RbBr3 (Pnma) | G0W0@r2SCAN (with r2SCAN's spin-orbit coupling added) | computed least direct gap by G0W0 with spin-orbit coupling 4.51 eV | computed excess of the least direct gap over the band gap by G0W0 with spin-orbit coupling 0.06 eV
pyrite-type silicon diphosphide | DFT-r2SCAN | energy of formation -0.14 eV per atom
NaSbTe2 (No. 227) | DFT-r2SCAN (remark: without LO-TO splitting) | top optical phonon 160 cm⁻¹
CaMn2AsP (No. 11) | r2SCAN+rVV10 | largest atomic moment 3.96 μB | magnetisation 0.00 T | lead of parallel spins over the best other order -378 meV per magnetic atom